According to r²SCAN, an O atom (bonded to 3 Ga; 3.45 Å from the defect) at an O vacancy holding one H (charge -1; as H on metal; the missing O was bonded to 2 Ga and 1 Zn; nearest metals Ga at 1.6 Å, Zn at 1.8 Å, Ga at 3.1 Å, Zn at 3.4 Å and Ga at 3.5 Å) in amorphous oxide of Ga and Zn in the atomic ratio 2:1 (remark: such values missed their lab check; a learned potential made the glass; metals trap two of the electrons) has a quadrupole coupling C_Q of ¹⁷O of 5.89 MHz and a field-gradient asymmetry η of 0.50.